First-principles data

According to HSE, a V_O-Sn_Hf pair in monoclinic hafnium(IV) oxide (charge +1, spin 1/2, on the O site with 3 Hf at a mean 2.08 Å, about C1 symmetry, nucleus: O with 2 Hf at 2.04 to 2.12 Å and 1 Sn at 2.07 Å, 2.07 Å from the atom with the most spin) (remark: this charge is never the stable one) has a p-orbital spin population in the atom's PAW sphere of 0.068 electrons.
At the HSE level, a F_O-Al_Si pair in α-quartz silicon(IV) oxide (space group P3221) (charge +1, spin 1/2, about C1 symmetry, nucleus: O with 2 Si at 1.60 to 1.62 Å, 5.03 Å from the atom with the most spin) (remark: HSE06, which gave the structure, may spread the hole too far) shows a p-orbital spin population in the atom's PAW sphere of 0.016 electrons.